ordered Cd₀.₂₅Hg₀.₇₅O in Pm3̄m / DFT (PBEsol) (remark: doubtful: the cell and its end members may not have kept one structure) / mixing enthalpy with respect to Fm3̄m CdO and Fm3̄m HgO: 4.668 meV per atom